Task: estimate the RPBE result for diffusion of the interstitial N along the (114)[1-10] symmetric tilt grain boundary in C11b MoSi2 (remark: not checked against measurements).
Answer: segregation energy relative to the same defect in bulk MoSi$_{2}$ (negative = favourable) -2.24 eV